DFT results

[DFT (PBE)] SnGeCO (space group P3m1) (remark: doubtful): density of electronic states g(E) within roughly 0.2 eV on either side of the Fermi level = 0.061 states/eV per atom
[SCAN] rhombohedral Li2IrOsO6 (space group No. 148): computed VBM–CBM gap = 0.00 eV
[DFT (PBEsol)] orthorhombic Ba2SrTi3O9 (space group No. 35): maximum first-shell bond length around oxygen = 1.995 angstrom
[PET-OMat-S (machine-learned potential)] TlInPAs (space group Pmm2) (remark: without LO-TO splitting): highest optical phonon frequency at Γ = 274 1/cm
[PBE0@PBE] monoclinic Pb2TeSeO6 (space group No. 6), under uniaxial strain of -3% in the [010] direction: computed VBM–CBM gap = 4.24 eV
[DFT (PBEsol)] orthorhombic ordered Mg0.875Zn0.125Se (space group No. 65): G_VRH = 43.13 GPa, E_VRH = 106.6 GPa, Hill-averaged Poisson ratio = 0.235, polycrystalline longitudinal elastic wave velocity vl = 5.262 km/s, transverse elastic wave velocity in the polycrystal = 3.096 km/s
[DFT (PBE)] trigonal TaSiC2 (space group No. 156) (remark: doubtful: it includes the strain energy of another functional's geometry): heat of formation = 0.02 eV per atom
[GW (G0W0 from PBEsol)] hexagonal ordered InGa0.5Al0.5O3 (space group No. 187): computed lowest direct bandgap = 3.810 eV